Q: What does DD-PBE0 on HSE06 geometries give for a fluorine substitutional on oxygen adjacent to a niobium substitutional on hafnium (FO–NbHf) in baddeleyite-type HfO2 (charge -1, spin 1/2, on the O site with 3 Hf at a mean 2.08 Å, about C1 symmetry, nucleus: Hf with 7 O at 2.08 to 2.25 Å, 3.21 Å from the atom with the most spin) (remark: hardly checked against measurements for such a metal; this charge is never the stable one; the isotropic part lacks core polarization)?
A: The isotropic component of the ¹⁷⁷Hf hyperfine tensor is 5.89 MHz and the ¹⁷⁷Hf anisotropic hyperfine parameter b (A∥ = a + 2b) is -2.27 MHz.